At the ωB97M-V/SMD//B3LYP-D4 level, the aqueous oxidation of the Si-H bond of Si(OSiH3)(SiH3)2-H (a cluster model of silicon's native oxide) by peracetic acid with HF (3 extra explicit H2O, preassociated etchant at 1 mol/L, multistep oxidation) (remark: this method missed its lab check) shows a ΔG of the reactant complex vs. separated reactants (25 °C) of 27.1 kJ/mol, a Gibbs energy change at 25 °C on going from the separated reactants to transition state 1 (Si-O formation accompanied by 3 H transfers) of 81.3 kJ/mol, a relative Gibbs energy of the intermediate adduct (25 °C, separated reactants taken as zero) of 74.2 kJ/mol, a Gibbs energy of TS II relative to the separated reactants, H–O bond formation, Si–H bond cleavage, O–O bond cleavage and 3 H transfers, 25 °C of 109.5 kJ/mol and a relative Gibbs energy of the post-reaction complex (25 °C, separated reactants as zero) of -423.3 kJ/mol.
According to ωB97M-V/SMD//B3LYP-D4, the scission of the Si-N bond of SiF₃-NHSiH₃ (a Si3N4 model cluster) by HF₂⁻ in aqueous solution (plus 2 explicit H2O, etchant conc. 1 M, proceeding associatively) (remark: this method missed its lab check) has a ΔG of the reactant complex vs. separated reactants (25 °C) of 19.8 kJ/mol, a ΔG‡(TS1) vs. separated reactants (Si–F formation + H transfer, 25 °C) of 20.2 kJ/mol, a free energy of intermediate 1 (adduct) at 25 °C with respect to the separated reactants of -21.2 kJ/mol, a relative Gibbs energy of the adduct INT2 (25 °C, separated reactants as zero) of -2.2 kJ/mol, an Int3 adduct free energy vs. free reactants (25 °C) of -58.3 kJ/mol and a free energy of the Si–N bond-breaking transition state TS4 relative to the isolated reactants at 25 °C of -28.3 kJ/mol.
At the ωB97M-V/SMD//B3LYP-D4 level, the aqueous-phase oxidation of GeH(SiH₃)₂-SiH₃ (a cluster representing SiGe) at the Ge-Si bond by the ClO⁻ ion (3 extra explicit H2O, [etchant] = 1 M, multistep oxidation pathway) (remark: this method missed its lab check) shows a ΔG of the reactant complex vs. separated reactants (25 °C) of 36.8 kJ/mol, a Gibbs free energy of the first transition state (Si-O bond formation) relative to the separated reactants at 25 °C of 41.5 kJ/mol, a Gibbs free energy of the intermediate (bond intact) relative to the separated reactants at 25 °C of 38.4 kJ/mol, a Gibbs energy of the second transition state relative to the separated reactants (Ge-O forms, Ge-Si breaks and O-Cl breaks, 25 °C) of 51.5 kJ/mol and a relative Gibbs energy of the post-reaction complex (25 °C, separated reactants as zero) of -373.5 kJ/mol.
According to LC-ωPBE-D3(BJ)/SMD//B3LYP-D4, the aqueous cleavage of the Si-N bond of Si(OH)2-NH in the ring Si(OH)2NH(SiH2NH) (a cluster model of silicon nitride) by HF with H3O⁺ (3 further explicit waters, etchant at 1 mol/L, its parts already together, associative path) (remark: this method missed its lab check) has a ΔG of the reactant complex vs. separated reactants (25 °C) of -12.8 kJ/mol.
At the ωB97M-V/C-PCM//B3LYP-D4 level, OH⁻-mediated Si–O bond breaking with N(CH₃)₄⁺ participation in the SiO₂ model compound Si(OSiH₃)₃-OSiH₃ in water (associative reaction path, 1 M etchant as a preformed complex, 3 added explicit waters) (remark: this method missed its lab check) shows a ΔG of the reactant complex vs. separated reactants (25 °C) of 38.6 kJ/mol, a Gibbs free energy of the first transition state (Si-O bond formation) relative to the separated reactants at 25 °C of 48.3 kJ/mol, a relative Gibbs energy of the intermediate adduct (25 °C, separated reactants taken as zero) of -9.1 kJ/mol, a Gibbs free energy of TS2 (Si–O bond cleavage) relative to the separated reactants at 25 °C of 18.3 kJ/mol and a relative Gibbs energy of the post-reaction complex (25 °C, separated reactants as zero) of -22.1 kJ/mol.
At the ωB97M-V/SMD//B3LYP-D4 level, germanium Ge-Ge bond oxidation (aqueous, oxidizer Br₂, cluster model GeH₂(GeH₃)-GeH₃) (etchant conc. 1 M, single-step oxidation, 3 added explicit H₂O) (remark: this method missed its lab check) shows a ΔG of the reactant complex vs. separated reactants (25 °C) of 51.8 kJ/mol, a Gibbs free energy of activation from the separated reactants, 2 × Ge–Br formed, Ge–Ge and Br–Br broken, T = 25 °C of 103.8 kJ/mol and a relative Gibbs energy of the post-reaction complex (25 °C, separated reactants as zero) of -194.8 kJ/mol.
At the ωB97M-V/SMD//B3LYP-D4 level, the aqueous cleavage of the Si-N bond of Si(OSiH3)(NH2)2-NHSiH3 (a cluster model of silicon oxynitride) by two HF (3 further explicit waters, etchant at 1 mol/L, its parts already together, associative path) (remark: this method missed its lab check) shows a ΔG of the reactant complex vs. separated reactants (25 °C) of -3.2 kJ/mol, a Gibbs free energy of the first transition state (Si-F bond formation) relative to the separated reactants at 25 °C of 5.5 kJ/mol, a free energy of intermediate 1 (adduct) at 25 °C with respect to the separated reactants of -43.2 kJ/mol, a G(TS2, 2 H transfers) − G(separated reactants) at 25 °C of -37.5 kJ/mol, a relative Gibbs energy of the adduct INT2 (25 °C, separated reactants as zero) of -62.9 kJ/mol and a Gibbs energy ΔG of transition state 3 (silicon–oxygen bond formation) at 25 °C with respect to the reactants at infinite separation of -38.9 kJ/mol.
At the r2SCAN-D4/SMD//B3LYP-D4 level, Zn-O bond cleavage in Zn(OH)(H₂O)₂-OIn(OH)₂(H₂O) (a cluster model for In, Ga, Zn or Sn oxides such as IGZO or ITO) by aqueous HF (with 3 extra explicit water molecules and 1 M etchant, route where the new group first attaches to the metal) (remark: this method missed its lab check; includes the metal's uptake of water; the metal may hold too few waters; forms with a further bridge, which can be much lower, were left out) shows a ΔG of the reactant complex vs. separated reactants (25 °C) of -45.9 kJ/mol, a Gibbs free energy of the first transition state (Zn-F bond formation) relative to the separated reactants at 25 °C of -31.0 kJ/mol, a ΔG(INT) relative to isolated reactants (bond unbroken, new metal-bound group other than H₂O, T = 25 °C) of -53.3 kJ/mol, a relative free energy of the second TS (reference: separated reactants), new Zn–O bond forming as an Zn–O bond breaks, 25 °C of -16.5 kJ/mol and a relative Gibbs energy of the post-reaction complex (25 °C, separated reactants as zero) of -42.5 kJ/mol.
According to ωB97M-V/C-PCM//B3LYP-D4, the aqueous cleavage of the Si-H bond of Si(SiH3)3-H (a cluster model of silicon) by water (2 further explicit waters, in pure water, direct path with no adduct) (remark: this method missed its lab check) has a ΔG of the reactant complex vs. separated reactants (25 °C) of 32.2 kJ/mol, a free energy change at 25 °C from the separate reactants to the transition state for Si-O bond making, Si-H bond breaking and 3 H transfers of 164.1 kJ/mol and a relative Gibbs energy of the post-reaction complex (25 °C, separated reactants as zero) of -19.8 kJ/mol.
According to LC-ωPBE-D3(BJ)/SMD//B3LYP-D4, Zr–O bond cleavage in Zr(OH)₃-OZr(OH)₃ (a cluster model of ZrO₂) by OH⁻ in aqueous solution (no added explicit waters, c(etchant) = 1 mol dm⁻³, via hydrolysis) (remark: this method missed its lab check; includes the metal's uptake of water; the metal may hold too few waters; with so few waters the separated reactants lie too high, so the etchant seems too reactive; forms with a further bridge, which can be much lower, were left out) has a ΔG of the reactant complex vs. separated reactants (25 °C) of -86.1 kJ/mol, a free energy change from the separate reactants to the Zr-O bond-breaking transition state at 25 °C of -3.8 kJ/mol and a relative Gibbs energy of the post-reaction complex (25 °C, separated reactants as zero) of -6.8 kJ/mol.
According to ωB97M-V/SMD//B3LYP-D4, aqueous-phase rupture of the Si–O linkage by HF in aluminum silicate modeled as the cluster SiF₃-OAl(OH)₂(H₂O) (plus 3 explicit H2O, etchant conc. 1 M, proceeding associatively) (remark: this method missed its lab check; includes the metal's uptake of water; the metal may hold too few waters; forms with a further bridge, which can be much lower, were left out) has a ΔG of the reactant complex vs. separated reactants (25 °C) of -14.4 kJ/mol, a Gibbs free energy of the first transition state (Si-F bond formation) relative to the separated reactants at 25 °C of -4.0 kJ/mol, a free energy of intermediate 1 (adduct) at 25 °C with respect to the separated reactants of -28.9 kJ/mol, a G(TS2) − G(separated reactants) for H transfer at 25 °C of -6.7 kJ/mol, a relative Gibbs energy of the adduct INT2 (25 °C, separated reactants as zero) of -10.7 kJ/mol and a Gibbs energy ΔG of transition state 3 (silicon–oxygen bond formation) at 25 °C with respect to the reactants at infinite separation of 10.1 kJ/mol.
According to r2SCAN-D4/SMD//B3LYP-D4, the aqueous cleavage of the Si-O bond of Si(OSiH3)3-OH (a cluster model of SiO2) by water (helped by H2PO4⁻) (3 further explicit waters, etchant at 1 mol/L, associative path) (remark: this method missed its lab check) has a ΔG of the reactant complex vs. separated reactants (25 °C) of 12.6 kJ/mol, a Gibbs free energy of the first transition state (Si-O bond formation) relative to the separated reactants at 25 °C of 51.9 kJ/mol, a free energy of intermediate 1 (adduct) at 25 °C with respect to the separated reactants of 46.4 kJ/mol, a G(TS2) − G(separated reactants) for H transfer at 25 °C of 46.7 kJ/mol, a relative Gibbs energy of the adduct INT2 (25 °C, separated reactants as zero) of 48.3 kJ/mol and an Int3 adduct free energy vs. free reactants (25 °C) of 47.4 kJ/mol.
According to LC-ωPBE-D3(BJ)/SMD//B3LYP-D4, the aqueous cleavage of the Si-H bond of Si(OH)-H on an edge of a ten-atom cage cut from silicon and capped with H, as on a (100) face (a cluster model of silicon) by HF2⁻ with NH4⁺ (3 extra explicit H2O, [preassociated etchant] = 1 M, direct route, no adduct) (remark: this method missed its lab check) has a ΔG of the reactant complex vs. separated reactants (25 °C) of 22.4 kJ/mol, a free energy change at 25 °C from the separate reactants to the transition state for Si-F bond making, Si-H bond breaking and 2 H transfers of 95.3 kJ/mol and a relative Gibbs energy of the post-reaction complex (25 °C, separated reactants as zero) of -58.6 kJ/mol.
At the ωB97M-V/C-PCM//B3LYP-D4 level, the Si-O bond-breaking step in wet etching of low-k OSG (modeled by the Si(OSiH₃)(CH₃)₂-OSiH₃ cluster) by H₃PO₄ plus H₃O⁺ in water (associative reaction path, 1 M etchant as a preformed complex, 3 added explicit waters) (remark: this method missed its lab check) shows a ΔG of the reactant complex vs. separated reactants (25 °C) of 34.0 kJ/mol, a ΔG‡(TS1) vs. separated reactants (Si–O formation + H transfer, 25 °C) of 90.6 kJ/mol, a relative Gibbs energy of the intermediate adduct (25 °C, separated reactants taken as zero) of 76.9 kJ/mol, a G(TS2) − G(separated reactants) for Si–O bond breaking with H transfer at 25 °C of 78.6 kJ/mol and a relative Gibbs energy of the post-reaction complex (25 °C, separated reactants as zero) of 41.4 kJ/mol.
At the LC-ωPBE-D3(BJ)/SMD//B3LYP-D4 level, water attack on cluster-modeled V₂O₅ (VO(OH)₂-OVO(OH)₂) with V-O bond rupture in aqueous solution (+3 explicit H2O, pure H2O, hydrolysis) (remark: this method missed its lab check; includes the metal's uptake of water; the metal may hold too few waters; forms with a further bridge, which can be much lower, were left out) shows a ΔG of the reactant complex vs. separated reactants (25 °C) of 18.5 kJ/mol and a free energy change from the separate reactants to the V-O bond-breaking transition state at 25 °C of 46.1 kJ/mol.
At the ωB97M-V/C-PCM//B3LYP-D4 level, the Sn–O cleavage reaction SnF₃–OSi(OH)₃ + H₂O₂ in water (tin silicate cluster model, O–O bond unbroken) (with 3 extra explicit water molecules and 1 M etchant, route where the new group first attaches to the metal) (remark: this method missed its lab check; includes the metal's uptake of water; the metal may hold too few waters; forms with a further bridge, which can be much lower, were left out) shows a ΔG of the reactant complex vs. separated reactants (25 °C) of -111.7 kJ/mol, a Gibbs free energy of the first transition state (Sn-O bond formation) relative to the separated reactants at 25 °C of -80.0 kJ/mol, a Gibbs energy change at 25 °C from the separated reactants to the first intermediate (bond uncleaved, metal bearing a new group other than water) of -110.1 kJ/mol, a G(TS2, 2 H transfers) − G(separated reactants) at 25 °C of -90.6 kJ/mol, a Gibbs energy of the 2nd intermediate with respect to the infinitely separated reactants at 25 °C (bond retained, new group other than water coordinated to the metal) of -101.9 kJ/mol and a relative Gibbs energy of TS3 (Sn-O scission, 25 °C, separated reactants = 0) of -54.6 kJ/mol.
At the r2SCAN-D4/SMD//B3LYP-D4 level, the aqueous cleavage of the Si-O bond of Si(OH)3-OSO2OH (a cluster model of SiO2 in sulfuric acid) by OH⁻ with N(CH3)4⁺ (associative reaction path, 1 M etchant as a preformed complex, 3 added explicit waters) (remark: this method missed its lab check) shows a ΔG of the reactant complex vs. separated reactants (25 °C) of -139.9 kJ/mol, a Gibbs free energy of the first transition state (Si-O bond formation) relative to the separated reactants at 25 °C of -95.9 kJ/mol, a relative Gibbs energy of the intermediate adduct (25 °C, separated reactants taken as zero) of -110.4 kJ/mol and a relative Gibbs energy of the post-reaction complex (25 °C, separated reactants as zero) of -150.9 kJ/mol.
According to ωB97M-V/SMD//B3LYP-D4, wet-etch hydrolysis of the Si-O bond of Si(CH₂NH₂)(OH)₂-OSiH₃ by water with H₃PO₄ as helper (cluster stand-in for a low-k film or silane monolayer) (plus 3 explicit H2O, etchant conc. 1 M, proceeding associatively) (remark: this method missed its lab check) has a ΔG of the reactant complex vs. separated reactants (25 °C) of -31.1 kJ/mol, a Gibbs free energy of the first transition state (Si-O bond formation) relative to the separated reactants at 25 °C of 4.3 kJ/mol, a free energy of intermediate 1 (adduct) at 25 °C with respect to the separated reactants of 3.4 kJ/mol, a G(TS2) − G(separated reactants) for H transfer at 25 °C of 19.4 kJ/mol, a relative Gibbs energy of the adduct INT2 (25 °C, separated reactants as zero) of 15.3 kJ/mol and a G(TS3, Si-O breaking + H transfer) − G(separated reactants) at 25 °C of 18.8 kJ/mol.
According to PBE0-D3(BJ)/SMD//B3LYP-D4, HF-induced splitting of GeH₂(OH)-SeGeH₃ (GeSe model cluster) at its Ge–Se bond under aqueous conditions (plus 3 explicit H2O, etchant conc. 1 M, proceeding associatively) (remark: this method missed its lab check) has a ΔG of the reactant complex vs. separated reactants (25 °C) of 14.7 kJ/mol, a Gibbs energy change at 25 °C on going from the separated reactants to transition state 1 (Ge-F formation accompanied by 2 H transfers) of 52.5 kJ/mol, a relative Gibbs energy of the intermediate adduct (25 °C, separated reactants taken as zero) of 50.6 kJ/mol, a Gibbs free energy of TS2 (Ge–Se bond cleavage) relative to the separated reactants at 25 °C of 63.9 kJ/mol and a relative Gibbs energy of the post-reaction complex (25 °C, separated reactants as zero) of 46.7 kJ/mol.
According to ωB97M-V/C-PCM//B3LYP-D4, Hf–O bond cleavage in HfF₃-OHf(OH)₃ (a cluster model of HfO₂) by OH⁻ in aqueous solution (hydrolysis reaction, 3 additional explicit waters, etchant concentration 1 mol/L) (remark: this method missed its lab check; includes the metal's uptake of water; the metal may hold too few waters; forms with a further bridge, which can be much lower, were left out) has a ΔG of the reactant complex vs. separated reactants (25 °C) of -259.3 kJ/mol, a free energy change from the separate reactants to the Hf-O bond-breaking transition state at 25 °C of -179.7 kJ/mol and a relative Gibbs energy of the post-reaction complex (25 °C, separated reactants as zero) of -200.5 kJ/mol.
According to ωB97M-V/C-PCM//B3LYP-D4, Ge–Si bond scission in aqueous Ge(SiH₃)₂(OH)-SiH₃, a molecular model of SiGe, by H2O with the aid of NH₃ (plus 3 explicit H2O, etchant conc. 1 M, proceeding associatively) (remark: this method missed its lab check) has a ΔG of the reactant complex vs. separated reactants (25 °C) of 19.7 kJ/mol, a free energy of intermediate 1 (adduct) at 25 °C with respect to the separated reactants of 53.8 kJ/mol, a ΔG(separated reactants → Int2) at 25 °C, with the bond cleaved and a new substituent on the central atom of 125.4 kJ/mol, a Gibbs energy ΔG of transition state 3 (hydrogen transfer step) with respect to infinitely separated reactants at 25 °C of 130.1 kJ/mol and a relative Gibbs energy of the post-reaction complex (25 °C, separated reactants as zero) of 2.8 kJ/mol.
According to ωB97M-V/C-PCM//B3LYP-D4, the aqueous cleavage of the Si-O bond of Si(CH3)2-O in the ring Si(CH3)2O(SiH2O) (a cluster model of a low-k organosilicate) by water (3 further explicit waters, in pure water, associative path) (remark: this method missed its lab check) has a ΔG of the reactant complex vs. separated reactants (25 °C) of 29.1 kJ/mol, a Gibbs free energy of the first transition state (Si-O bond formation) relative to the separated reactants at 25 °C of 32.3 kJ/mol, a relative Gibbs energy of the intermediate adduct (25 °C, separated reactants taken as zero) of 28.9 kJ/mol, a Gibbs free energy of TS2 (Si–O bond cleavage) relative to the separated reactants at 25 °C of 64.5 kJ/mol and a relative Gibbs energy of the post-reaction complex (25 °C, separated reactants as zero) of -83.9 kJ/mol.
According to LC-ωPBE-D3(BJ)/SMD//B3LYP-D4, the aqueous-phase reaction of H₃PO₄, aided by H₃O⁺, with the silicon nitride model compound Si(NHSiH₃)₂(OH)-NHSiH₃ to break the Si–N bond (associative reaction path, 1 M etchant as a preformed complex, 3 added explicit waters) (remark: this method missed its lab check) has a ΔG of the reactant complex vs. separated reactants (25 °C) of 14.1 kJ/mol, a Gibbs free energy of the first transition state (Si-O bond formation) relative to the separated reactants at 25 °C of 39.2 kJ/mol, a free energy of intermediate 1 (adduct) at 25 °C with respect to the separated reactants of 14.8 kJ/mol, a relative Gibbs energy of the adduct INT2 (25 °C, separated reactants as zero) of -7.4 kJ/mol, a G(TS2) − G(separated reactants) for H transfer at 25 °C of 0.8 kJ/mol and an Int3 adduct free energy vs. free reactants (25 °C) of -8.3 kJ/mol.
At the ωB97M-V/C-PCM//B3LYP-D4 level, the aqueous cleavage of the Si-O bond of Si(NH2)2(OH)-OSiH3 (a cluster model of silicon oxynitride) by HO2⁻ (keeping its O-O bond) (3 further explicit waters, etchant at 1 mol/L, associative path) (remark: this method missed its lab check) shows a ΔG of the reactant complex vs. separated reactants (25 °C) of 1.3 kJ/mol, a ΔG‡(TS1) vs. separated reactants (Si–O formation + H transfer, 25 °C) of 46.0 kJ/mol, a free energy of intermediate 1 (adduct) at 25 °C with respect to the separated reactants of 11.5 kJ/mol, a G(TS2) − G(separated reactants) for H transfer at 25 °C of 19.5 kJ/mol, a relative Gibbs energy of the adduct INT2 (25 °C, separated reactants as zero) of -4.7 kJ/mol and a Gibbs energy ΔG of transition state 3 (silicon–oxygen bond formation) at 25 °C with respect to the reactants at infinite separation of 43.6 kJ/mol.